Computed values

Q: What does DD-PBE0 on HSE06 geometries give for a native N interstitial in GaN (gallium(III) nitride) (charge +1, spin 1, about Cs symmetry, nucleus: Ga with 4 N at 1.92 to 1.95 Å, 4.58 Å from the atom with the most spin, mean of 2 alike)?
A: The quadrupole coupling eQVzz/h of ⁶⁹Ga is -6.80 MHz and the net spin on the atom (in its Voronoi cell) is 0.003 electrons.